First-principles data

Formula; Case; Theory; Remark; Result
AlN(0001) surface with three F atoms per four surface Al atoms; "surface Al atom (bonded to 3 N, and to F of the adsorbate; 1.8 Å below the adsorbate-free surface's top heavy atom) beside intact adsorbed HF, 1.00 nm⁻² coverage"; HSE06 ΔSCF on r2SCAN+rVV10 geometries; "its lab check passed, but had no case like this; the slab has an unscreened polarization field; partly dissociated, with a bond stretched by over 18%; the slab's own field lowers the top's lines by roughly 0.55 eV against the substrate's; its calibration, in a metal, may not carry over; a bond of the surface opens"; EB(Al 2p3/2) (adsorbate-free surface E_vac = 0, calibrated to one experimental line) 80.49 eV
adsorbate-free Al (111) facet; "surface Al atom (bonded to 9 Al, and to Si of the adsorbate; 0.2 Å above the adsorbate-free surface's top heavy atom) beside intact adsorbed SiHCl3, 0.91 nm⁻² coverage"; PBEsol ΔSCF on r2SCAN+rVV10 geometries; "its lab check passed, but had no case like this; partly dissociated, with a bond stretched by over 18%; at best metastable, as a reacted form is lower"; "Al 2p3/2 binding energy (referenced to the Fermi level, calibrated to one measured line) 72.64 eV; Al 2p3/2 core-level shift with respect to the substrate line 0.00 eV"
bare amorphous Al2O3; "surface Al atom (bonded to 3 O, and to Cl of the adsorbate; 0.2 Å below the adsorbate-free surface's top heavy atom) beside reacted ZrCl4 (split into Cl3Zr (on Al and O) and Cl (on Al)), coverage 0.90 per nm²"; PBEsol ΔSCF on r2SCAN+rVV10 geometries; "its lab check passed, but had no case like this; one small patch, and a learned potential made the glass; its calibration, in a metal, may not carry over; other products may be lower"; EB(Al 2p3/2) (adsorbate-free surface E_vac = 0, calibrated to one experimental line) 80.27 eV
hydroxylated wurtzite ZnO(0001), with 5.6 bridging OH per nm²; "Al atom (in C4H10Al; bonded to 2 C, and to 2 O of the surface) of reacted AlEt3 (split into C4H10Al (on O) and C2H5 (on Zn)), coverage 0.92 per nm²"; r2SCAN ΔSCF on r2SCAN+rVV10 geometries; "its lab check passed, but had no case like this; the slab has an unscreened polarization field; the slab's own field lowers the top's lines by roughly 0.2 eV against the substrate's; its calibration, in a metal, may not carry over; other products may be lower"; EB(Al 2p3/2) (adsorbate-free surface E_vac = 0, calibrated to one experimental line) 76.40 eV
(111)-oriented TiN with one NH on every N site of the next growth layer; Al atom (bonded to 3 C, and to N of the surface) of intact adsorbed AlMe3, 1.08 nm⁻² coverage; r2SCAN ΔSCF on r2SCAN+rVV10 geometries; "its lab check passed, but had no case like this; an idealized termination; its calibration, in a metal, may not carry over; the hole is probably overscreened in this small cell"; Al 2p3/2 binding energy (referenced to the Fermi level, calibrated to one measured line) 72.68 eV
amorphous InGaZnO4 with 6.9 OH per nm²; "Al atom (in C2H6AlO; bonded to O and C, and to 2 O of the surface) of the adsorbed product of the step O-AlEt2* + H2O → O-AlEt(OH)* + C2H6 (earlier: AlEt3 monomer binds at O-H and loses Et as C2H6), coverage 0.86 per nm²"; r2SCAN ΔSCF on r2SCAN+rVV10 geometries; "its lab check passed, but had no case like this; one small patch, and a learned potential made the glass; the surface is metastable, as it has a lower form; its calibration, in a metal, may not carry over; the product may have lower forms"; EB(Al 2p3/2) (adsorbate-free surface E_vac = 0, calibrated to one experimental line) 77.81 eV
bare RuAl(110); "surface Al atom (bonded to 6 Ru and 4 Al, and to 2 C of the adsorbate; 0.2 Å below the adsorbate-free surface's top heavy atom) beside intact adsorbed (benzene)(1,3-cyclohexadiene)ruthenium, coverage 1.00 per nm²"; RPBE ΔSCF on r2SCAN+rVV10 geometries; "its lab check passed, but had no case like this; partly dissociated, with a bond stretched by over 18%; its calibration, in a metal, may not carry over; at best metastable, as a reacted form is lower"; Al 2p3/2 binding energy (referenced to the Fermi level, calibrated to one measured line) 72.11 eV
alpha-quartz SiO2(0001) bearing 9.7 geminal silanol groups per square nanometer; "Al atom (in C2H6Al; bonded to 2 C, and to 2 O of the surface) of the adsorbed product of the step O-H* + AlMe3 → O-AlMe2* + CH4, 0.70 nm⁻² coverage"; r2SCAN ΔSCF on r2SCAN+rVV10 geometries; "its lab check passed, but had no case like this; its calibration, in a metal, may not carry over; the product may have lower forms"; EB(Al 2p3/2) (adsorbate-free surface E_vac = 0, calibrated to one experimental line) 78.73 eV
distorted form of the adsorbate-free c-TaN(100) surface; Al atom (bonded to 3 C, and to N of the surface) of intact adsorbed AlEt3, 0.65 nm⁻² coverage; RPBE ΔSCF on r2SCAN+rVV10 geometries; "its lab check passed, but had no case like this; the thin slab distorts; the surface is metastable, as it has a lower form; the slab is probably too thin, so it may be 0.4 eV off; its calibration, in a metal, may not carry over"; Al 2p3/2 binding energy (referenced to the Fermi level, calibrated to one measured line) 73.47 eV
OH/NH-terminated β-Si3N4(0001) with 6.0 OH nm⁻² and 6.0 NH nm⁻²; Al atom (bonded to 3 Cl, and to O of the surface) of intact adsorbed AlCl3, 0.67 nm⁻² coverage; r2SCAN ΔSCF on r2SCAN+rVV10 geometries; "its lab check passed, but had no case like this; the surface is metastable, as it has a lower form; its calibration, in a metal, may not carry over; a bond of the surface opens"; EB(Al 2p3/2) (adsorbate-free surface E_vac = 0, calibrated to one experimental line) 80.36 eV
bare Si0.5Ge0.5(100) slab with surface dimers buckled in a p(2 × 2) pattern; "Al atom (in CH3AlCl; bonded to C and Cl, and to Ge of the surface) of reacted AlMe2Cl (split into CH3AlCl (on Ge and Si) and CH3 (on Si)), 0.82 nm⁻² coverage"; r2SCAN ΔSCF on r2SCAN+rVV10 geometries; "its lab check passed, but had no case like this; one random arrangement of the alloy; its calibration, in a metal, may not carry over; other products may be lower"; EB(Al 2p3/2) (adsorbate-free surface E_vac = 0, calibrated to one experimental line) 79.24 eV
ZrO2(-111) (monoclinic, hydroxylated, bridging OH at 4.5 nm⁻²); Al atom (bonded to O and 2 C, and to O of the surface) of intact adsorbed AlMe2(OiPr), 0.75 nm⁻² coverage; r2SCAN ΔSCF on r2SCAN+rVV10 geometries; "its lab check passed, but had no case like this; its calibration, in a metal, may not carry over; a bond of the surface opens"; EB(Al 2p3/2) (adsorbate-free surface E_vac = 0, calibrated to one experimental line) 77.85 eV
bare Ru(0001); Al atom (bonded to N, and to 3 Ru of the surface) of intact adsorbed AlH3(NMe3), coverage 0.99 per nm²; PBEsol ΔSCF on r2SCAN+rVV10 geometries; "its lab check passed, but had no case like this; its calibration, in a metal, may not carry over"; Al 2p3/2 binding energy (referenced to the Fermi level, calibrated to one measured line) 73.17 eV
bare NiAl(110); "surface Al atom (bonded to 6 Ni and 4 Al, and to Mg of the adsorbate; 0.1 Å below the adsorbate-free surface's top heavy atom) beside adsorbed MgCp2 (with a ligand detached from its metal), coverage 1.08 per nm²"; r2SCAN ΔSCF on r2SCAN+rVV10 geometries; "its lab check passed, but had no case like this; partly dissociated, with a bond stretched by over 18%; its calibration, in a metal, may not carry over"; Al 2p3/2 binding energy (referenced to the Fermi level, calibrated to one measured line) 72.28 eV
adsorbate-free Mo (110) facet; Al atom (bonded to C, and to 3 Mo of the surface) of intact adsorbed AlHMe2, 0.89 nm⁻² coverage; r2SCAN ΔSCF on r2SCAN+rVV10 geometries; "its lab check passed, but had no case like this; partly dissociated, with a bond stretched by over 18%; its calibration, in a metal, may not carry over; at best metastable, as a reacted form is lower"; Al 2p3/2 binding energy (referenced to the Fermi level, calibrated to one measured line) 72.58 eV
F-terminated Si(100)-(2×1) (one F per dimer atom); Al atom (bonded to 3 Cl, and to F of the surface) of intact adsorbed AlCl3, 0.85 nm⁻² coverage; PBEsol ΔSCF on r2SCAN+rVV10 geometries; "its lab check passed, but had no case like this; its calibration, in a metal, may not carry over; at best metastable, as a reacted form is lower"; EB(Al 2p3/2) (adsorbate-free surface E_vac = 0, calibrated to one experimental line) 81.08 eV